At the DD-PBE0 on HSE06 geometries level, a pair made of aluminum substituting for tin and gallium substituting for tin (Al_Sn–Ga_Sn) in tetragonal rutile tin(IV) oxide (charge -1, spin 1/2, about Cs symmetry, nucleus: Sn with 6 O at 2.05 to 2.09 Å, 4.79 Å from the atom with the most spin, mean of 2 alike) (remark: the isotropic part lacks core polarization) shows a ¹¹⁹Sn isotropic hyperfine parameter of 8.91 MHz and an anisotropic ¹¹⁹Sn hyperfine coupling constant b (A∥ = a + 2b) of -0.78 MHz.
According to HSE06 on r2SCAN geometries, an O atom (bonded to 2 In and 2 Ga; 3.96 Å from the defect) at an O vacancy holding one H (charge -1; as H on metal; the missing O was bonded to 1 In and 2 Ga; nearest metals Ga at 1.6 Å, In at 1.7 Å, Ga at 2.1 Å, Ga at 3.2 Å and Ga at 3.8 Å) in amorphous In-Ga oxide (In:Ga = 1:2) (remark: such values missed their lab check; a learned potential made the glass; metals trap two of the electrons, and in HSE06 such forms are almost never as stable as charge +1) has a ¹⁷O quadrupolar coupling constant C_Q of -4.00 MHz.
At the HISS level, Ti_Ga defect near the interface between amorphous Al2O3 and the amorphous InGaZnO4 beneath it (0.5 Å into the amorphous InGaZnO4 from interface 2, at a site bonded to 5 O, Fermi level at the VBM of amorphous InGaZnO4, against hcp Ti and α-Ga) (remark: one site in one model; a hybrid's energy for a metal is a doubtful reference; not checked against measurements) shows a formation energy, charge state +1 of -7.29 eV and a formation energy, charge state 0 of -3.63 eV.
At the r2SCAN ΔSCF on r2SCAN+rVV10 geometries level, an I atom (in H2ISi; bonded to Si, and to Ti of the surface) of reacted SiH2I2 (split into H2ISi (on O and Ti) and I (on Ti)) on TiO2(101) (anatase, clean surface) (θ = 0.86 nm⁻²) (remark: not checked against measurements; other products may be lower) shows an I 3d5/2 binding energy minus that of I bonded to Si in gaseous SiH2I2 of -1.01 eV, an initial-state component of the I 3d5/2 binding energy shift with respect to I bound to Si in gaseous SiH2I2 of 0.27 eV and a final-state component ΔE_final of the I 3d5/2 shift from I bonded to Si in SiH2I2 gas of -1.28 eV.
At the TASK level, a P vacancy near the interface between Al2O3 and In-terminated InP(001) (d = 2.0 Å into InP, measured from interface 1 (Al2O3 on the upper, cation-terminated (001) face of InP)) (remark: one site in one model; shallow levels aren't counted; includes a wider rearrangement of the stack) shows a charge state with minimum formation energy at the InP VBM of 1 e and a stable defect charge state at E_F = E_C of InP of -1 e.
At the PBEsol on HSE06 geometries level, a pair made of aluminum substituting for silicon and a silicon-on-hafnium antisite (Al_Si–Si_Hf) in tetragonal hafnium(IV) silicate in I4_1/amd (charge 0, spin 1/2, about C1 symmetry, nucleus: Si with 4 O at 1.57 to 1.64 Å, 2.77 Å from the atom with the most spin) (remark: a lower, rearranged state exists; the isotropic part lacks core polarization) shows a Fermi-contact hyperfine coupling a for silicon-29 of 14.6 MHz and a silicon-29 dipolar hyperfine coupling constant (A∥ − A_iso)/2 of 0.69 MHz.
At the ωB97X-D3(BJ) level, gaseous W(CH3)5(NH2) shows a μ of 2.03 D.
According to ωB97M-V/C-PCM//B3LYP-D4, the aqueous cleavage of the Si-N bond of SiF3-NHBH2 (a cluster model of SiBN) by H3PO4 (3 further explicit waters, etchant at 1 mol/L, associative path) (remark: this method missed its lab check) has a ΔG of the reactant complex vs. separated reactants (25 °C) of 32.3 kJ/mol, a first transition-state free energy referenced to the reactants at infinite separation (silicon–oxygen bond formation, 25 °C) of 35.3 kJ/mol, a free energy of intermediate 1 (adduct) at 25 °C with respect to the separated reactants of 13.8 kJ/mol, a Gibbs free energy of the second transition state (H transfer) relative to the separated reactants at 25 °C of 71.3 kJ/mol, a Gibbs free energy of the second intermediate (adduct) relative to the separated reactants at 25 °C of 34.9 kJ/mol and a Gibbs energy ΔG of the post-reactive complex relative to the reactants at infinite separation (25 °C) of -18.0 kJ/mol.